Simulation summary

| Crystal | Space group | System | Functional | Density of states N(E) averaged over approximately EF ± 0.2 eV [states/eV per atom] |
|---|---|---|---|---|
| TaPt2Si3 | - | (010) film, about 9 Å thick (on the ordered crystal's own axes) | mBEEF | 0.389 |
| ScHfAg | - | (001)-oriented slab, t_film ≈ 12 Å, surface ∥ parent {001}_tet, Y replacing the outermost Sc | DFT (PBEsol) | 1.388 |
| rhombohedral CuGeAsSe | R3m | - | r2SCAN meta-GGA | 0.130 |
| tetragonal Sc₅RuAl₄(110) | P4/mmm | 4.7-Å-thick slab | DFT (PBEsol) | 0.810 |